Nb5Pt3B (P63/mcm) by DFT (r2SCAN) → ΔEf -0.64 eV per atom